rev-vdW-DF2 predicts that AlCl2I* on Al/Cu-terminated θ-CuAl2(101) (remark: this method missed its lab check) has an adsorption energy (negative if bound) of -1.70 eV and a formation energy (against Al(s), HCl(g), HI(g) and H2(g)) of -4.60 eV.

DD-PBE0 on HSE06 geometries predicts that the complex formed by zirconium substituting for aluminum and yttrium substituting for aluminum in wurtzite AlN (charge 0, spin 1/2, about Cs symmetry, nucleus: Al with 4 N at 1.87 to 1.93 Å, 3.0 Å from the atom with the most spin) (remark: the isotropic part lacks core polarization) has an isotropic ²⁷Al hyperfine coupling a of 29.2 MHz and an axial ²⁷Al hyperfine coupling b (A∥ = a + 2b) of 0.90 MHz.

LAK on r²SCAN geometries gives an O atom (bonded to 2 Ga and 1 Zn; 2.87 Å from the defect) at an O vacancy holding one H (charge -1; as H on metal; the missing O was bonded to 1 Ga and 3 Zn; nearest metals Ga at 1.8 Å, Zn at 2.1 Å, Zn at 2.2 Å, Zn at 2.8 Å and Zn at 3.2 Å) in amorphous Ga-Zn mixed oxide with a molar Ga-to-Zn ratio of 1:2 (remark: such values missed their lab check; a learned potential made the glass; metals trap two of the electrons, and in HSE06 such forms are almost never as stable as charge +1) a quadrupole coupling C_Q of ¹⁷O of -3.96 MHz.

LAK on r²SCAN geometries predicts that a Ga atom (bonded to 4 O; 4.00 Å from the defect) at interstitial H (charge +1; as a hydroxyl; nearest metals Ga at 2.3 Å, Zn at 2.5 Å, Zn at 2.5 Å, Ga at 2.9 Å and Ga at 3.1 Å) in amorphous Ga-Zn oxide (Ga:Zn = 2:1) (remark: such values missed their lab check; a learned potential made the glass) has a quadrupole coupling C_Q of ⁷¹Ga of -10.6 MHz.

r²SCAN gives CuI in No. 216 (sheared along [11-2] on (111), cell otherwise free to relax) a shortest Cu-I distance (among the unstrained crystal's neighbours, at the highest stress) of 2.59 Å and a longest Cu-I distance (among the unstrained crystal's neighbours, at the highest stress) of 2.77 Å.

harmonic transition-state theory on rev-vdW-DF2 predicts that the bond-breaking step that turns adsorbed CH2C(C)NCCHN into adsorbed CHC(C)NCCHN plus hydrogen adatom on Co/Si-terminated CoSi2(110) (remark: this method missed its lab check on barriers) has a log10 of the forward rate constant in s⁻¹ (200 °C) of 8.1, a log10 of the forward rate constant in s⁻¹ (300 °C) of 9.0, a log10 of the forward rate constant in s⁻¹ (400 °C) of 9.6 and a log10 of the backward rate constant in s⁻¹ (300 °C, per site at unit coverages) of 10.0.

ωB97X-D3(BJ) predicts that gaseous Mo(CO)5(thf) (name: pentacarbonyl(tetrahydrofuran)molybdenum) has a Hirshfeld charge on the Mo atom of 0.20 e, a least positive Hirshfeld charge on one carbonyl ligand of -0.15 e, a most positive Hirshfeld charge on one carbonyl ligand of -0.06 e and a Hirshfeld charge on the tetrahydrofuran ligand of 0.21 e.

r²SCAN on HSE06 geometries predicts that Cu on Zn's site next to S on O's site in wurtzite ZnO in P63mc (charge +2, spin 1/2, about C1 symmetry, nucleus: Cu with 2 O at 1.82 Å, 1 S at 2.18 Å and 2 Zn at 2.59 to 2.72 Å, part of the defect and with the most spin) (remark: not checked against measurements) has a quadrupole coupling eQVzz/h of ⁶³Cu of -33.3 MHz.